Simulation summary

formula, space group, case, functional, result
Ge1 N2 Zn1, Pmc2_1, -, G₀W₀@r2SCAN (with r2SCAN's spin-orbit coupling added), theoretical least direct gap by G0W0 with spin-orbit coupling 2.93 eV; theoretical excess of the least direct gap over the band gap by G0W0 with spin-orbit coupling 0.00 eV
GdCr2SbO6, Pc, "gap: HSE06, wavelength: 589, thickness: 500", "an independent-particle absorption spectrum (r2SCAN, shifted to HSE06's gap)", theoretical height of the onset of absorption above the band gap 0.29 eV; refractive index at 589 nm 2.42; birefringence at 589 nm 0.077